Formula & Case & Functional & Remark & Optical relative permittivity parallel to a & Electronic dielectric constant ε$_∞$ along b & Clamped-ion dielectric constant in the c direction \\
\hline
perovskite SrZrO$_3$:Ta,N (1 Ta_Zr + 1 N_O per 8 f.u.) & minimum-energy configuration among those sampled, fully optimized, P1 symmetry, a ≤ b ≤ c in pseudocubic notation & PBEsol on r²SCAN+rVV10 geometries & this method missed its lab check & 4.77 & 4.79 & 5.01 \\
perovskite CaTiO$_3$ supercell of 8 formula units with 2 Ca replaced by Nd and another 1 Ca removed & energetically lowest arrangement found, zero-stress geometry, Pmm2, pseudocubic a ≤ b ≤ c (a shortest, c longest) & DFT-LDA & the same calculation in PBEsol on the r2SCAN+rVV10 structure missed its lab check & 6.01 & 6.26 & 5.90 \\